Simulation summary

crystal	space group	theory	remark	result
HfZr2SiO8	I-4	WC	doubtful	electron effective mass m* 2.60 m_e
L12 Au3Cu	-	LDA	doubtful	mean density of states in a window of roughly ±0.2 eV centred on EF 0.312 states/eV per atom